Simulation summary

* 2H-barium nickelate: optB88-vdW (remark: doubtful: it includes the strain energy of another functional's geometry) enthalpy of formation -2.04 eV/atom
* L12 Fe3Ge: PBEsol enthalpy of formation -0.13 eV/atom
* Mg2Zn4InGa3O12 [Pm]: PBEsol enthalpy of formation -1.81 eV/atom
* Zr2NbCN2 [I4/mmm]: HSE06 (remark: doubtful: it includes the strain energy of another functional's geometry) enthalpy of formation -1.45 eV/atom
* Ti6In2O [Fm-3m]: TM (remark: doubtful: it includes the strain energy of another functional's geometry) enthalpy of formation -0.81 eV/atom
* Bi2Sb2STe5 [P2/m], sheet, 1-layer slab: PET-OMat-S+D3(BJ) (machine-learned potential) enthalpy of formation -0.13 eV/atom
* SrCaMg2Ag4 [Pmm2]: PBEsol enthalpy of formation -0.23 eV/atom
* Ba3FeSb2O6 [P-3m1]: vdW-DF (remark: not the ground state; doubtful: it includes the strain energy of another functional's geometry) enthalpy of formation -1.95 eV/atom
* Ca4ZnCdN4 [Cmmm]: vdW-DF-C09 enthalpy of formation -1.00 eV/atom
* strontium metaniobate [P21/c]: MS1 (remark: doubtful: it includes the strain energy of another functional's geometry) enthalpy of formation -3.01 eV/atom
* Ta2Mo3S10 [Cm], sheet, 1-layer slab: r2SCAN+D3(BJ) enthalpy of formation -1.06 eV/atom
* CdZn5Te6 [Cm]: PET-MAD-S 1.6 (machine-learned potential) enthalpy of formation -0.58 eV/atom